compound & symmetry & system & theory & remark & result & experiment \\
\hline
LaAgPb$_{5}$ & P4/mmm & substitutional Zr on the La site, 1 out of 4 & MACE-MPA-0 (machine-learned potential) & - & substitution energy 2.19 eV & - \\
Sc$_{2}$AlN$_{3}$ & P$\bar{3}$m1 & neutral Al-site vacancy, 24-atom supercell, referenced to the pure elements & DFT (PBEsol) & - & defect formation energy 8.17 eV & - \\
K$_{2}$MnS$_{2}$ & Ibam & substitutional Br on the S site, 12.5% Br substitution & RPBE & - & net spin moment of the cell 19 μB; largest spin moment on one atom 4.379 μB & - \\
PbBi & - & (001) film, about 13 Å thick, with Ge for the outermost Pb & DFT (PBEsol) & - & mean distance to the nearest neighbour 2.932 Å; height between the outermost atoms 9.174 Å; distance from a replaced site to the nearest atom of the rest of the film 2.778 Å & - \\
CuInSnO$_{4}$ & Imma & neutral In antisite on the Cu site, 28-atom supercell & DFT (PBEsol) & - & mean outward shift of the defect site's first shell of neighbours 0.090 Å; largest shift of a host atom 0.288 Å & - \\
Zn3SSeTe & P3m1 & - & DFT (PBEsol) & doubtful: it includes the strain energy of another functional's geometry & energy of formation -0.57 eV/atom & - \\
MgCdSn$_{2}$O$_{6}$ & R3 & neutral Sn-site vacancy (site 2 of 2), 40-atom supercell, referenced to the pure elements & MACE-MPA-0 (machine-learned potential) & - & defect formation energy 10.18 eV & - \\
rhombohedral GeTe & - & - & revPBE+SOC & - & calculated smallest direct gap 0.453 eV & - \\
W3Mo2 & Fmmm & (010) surface, 4.5 Å film & r2SCAN meta-GGA & doubtful: it includes the strain energy of another functional's geometry & surface energy 3.17 J/m2 & - \\
Ga$_{3}$As$_{2}$Bi & I$\bar{4}$m2 & (100) surface plane, 8.5 Å thick & r2SCAN meta-GGA & doubtful: it includes the strain energy of another functional's geometry & surface energy 0.54 J/m2 & - \\
TaNbRu6 & P4/mmm & - & rev-vdW-DF2 & - & density of states within about 0.4 eV of the Fermi level 1.052 states/eV per atom & - \\
BaSrF2Cl2 & Imma & (110) surface, 6.5 Å film & PET-MAD-S 1.6+D3(BJ) (machine-learned potential) & - & surface energy 0.64 J/m2 & - \\
SnGe$_{2}$Te$_{3}$ & Cm & (010) surface plane, 8.5 Å thick & DFT (PBEsol) & - & mean distance to the nearest neighbour 2.798 Å; distance between the film's outermost nuclei 6.605 Å; shortest distance between two atoms 2.758 Å & - \\
Al$_{5}$P$_{2}$As$_{3}$ & R3m & neutral As-site vacancy (site 3 of 3), 40-atom supercell & DFT (PBEsol) & doubtful: the moment doesn't fit the electron count, so bands are partly filled on this k-mesh & net spin moment of the cell 0.778 μB; largest spin moment on one atom 0.050 μB & - \\
galena (PbS) & - & (110) surface plane, 8.3 Å thick & SevenNet-l3i5 (machine-learned potential) & - & surface energy 0.22 J/m2 & - \\
Zr$_{3}$WCoRuSi$_{3}$ & Pm & - & rSCAN & doubtful: it includes the strain energy of another functional's geometry & energy of mixing from Zr3WRu2Si3 and Zr3WCo2Si3 in the Amm2 structure -0.136 meV/atom & - \\
HfSiZrTiO8 & Pmm2 & - & MACE-MPA-0 (machine-learned potential) & doubtful: the cell and its end members may not have kept one structure & energy of mixing from Hf2ZrTiO8 and Si2ZrTiO8 in the Pmm2 structure 49.40 meV/atom & - \\
PbSnSSe & R3m & (11-20) surface, 6.3 Å film & HSE06 hybrid DFT & - & calculated smallest direct gap 1.020 eV & - \\
AgCuIn$_{4}$ & I422 & - & r2SCAN meta-GGA & - & volume 21.0 Å³/atom & - \\
halite (NaCl) & - & (110) surface plane, 10.0 Å thick & r2SCAN meta-GGA & - & ionization energy 6.54 eV & NaCl (Fm-3m): ionisation energy = 8.54 eV (photoelectric threshold) \\
MoC & - & (11-20) film, about 7 Å thick, with Si for the outermost C & DFT (PBE) & - & calculated band gap 0.00 eV & - \\
zinc-blende GaN & F-43m & Sn substituting for N, 1 in 27 & DFT (PBE) & doubtful: the moment doesn't fit the electron count, so bands are partly filled on this k-mesh & net spin moment of the cell 0.852 μB; largest spin moment on one atom 0.233 μB & - \\
Pt$_{2}$GeSi & P2$_{1}$/m & - & PET-MAD-S 1.6 (machine-learned potential) & - & energy of formation -0.58 eV/atom & - \\
HfTiO$_{4}$ & C2/m & neutral Hf-site vacancy, 36-atom supercell & DFT (PBE) & doubtful & net spin moment of the cell 2 μB & - \\
CoAl$_{6}$ & I4/mmm & - & optB88-vdW & - & density of states within about 0.2 eV of the Fermi level 0.433 states/eV per atom & - \\
WTeMo$_{2}$O$_{12}$ & P4 & - & DFT (PBEsol) & - & density 5.461 g/cm³; mean distance to the nearest neighbour 1.852 Å; lattice constant a 5.241 Å; lattice constant c 7.698 Å; mean distance from W to its 5 nearest neighbours 1.896 Å; mean distance from Te to its 5 nearest neighbours 1.910 Å & - \\
KNbS2 & P63/mmc & (11-20) surface, 8.5 Å film & DFT (PBEsol) & - & surface energy 1.14 J/m2 & - \\
AlGaN2 & P-4m2 & neutral Ga vacancy, 32-atom cell & PBEsol+D3 & doubtful: the moment doesn't fit the electron count, so bands are partly filled on this k-mesh & net spin moment of the cell 0.500 μB; largest spin moment on one atom 0.211 μB & - \\
Si & I$\bar{4}$3m & neutral interstitial F atom, 46-atom supercell, referenced to the pure elements & DFT (PBE) & - & defect formation energy -2.19 eV & - \\
MgMnGe & - & (001) thin film, ~13 Å thick & DFT-LDA & - & work function 3.70 eV & - \\
PtAuSn$_{8}$ & C222 & (010) surface plane, 11.8 Å thick & SevenNet-0 (machine-learned potential) & - & surface energy 0.17 J/m2 & - \\
(11-20) rhombohedral GaVC2 surface & R3m & 9.9 Å film & DFT (PBEsol) & - & surface energy 1.98 J/m2 & - \\